Calculated properties

- triclinic GdAg8Ga7O8S8 in P1, No. 1: r2SCAN meta-GGA volume 18.4 Å³/atom
- hexagonal ScAl4N5 in P6_3mc, No. 186: r2SCAN meta-GGA magnetic moment 0.00 μB/atom